crystal	case	theory	remark	transition-state energy referenced to the reactants at infinite separation [eV]	surface reaction barrier starting from the adsorbed state [eV]
amorphous SiO<sub>2</sub> film surface with an areal OH density of 4.1/nm²	reaction [C5H12O2Si]H* + RuO4 → [C5H12O2Si]ORuO2(OH)* at a full inhibitor layer of trimethoxy(propyl)silane (bound by Si(nPr)(OMe)3 + H* → SiC5H13O2* + CH4O; 2.8 per nm²), 1.45 nm² supercell	r2SCAN+rVV10	not checked against measurements; an unconfirmed saddle; one patch of a glass that a learned potential made; the slab has a lower form	0.47	0.85